First-principles data

Task: estimate the DFT-r2SCAN result for ZrCo4Al [F-43m].
Answer: heat of formation -0.26 eV/atom